First-principles data

KNaSb2O6 [R3, no. 146]
functional: DFT (r2SCAN)
volume: 14 Å^3/atom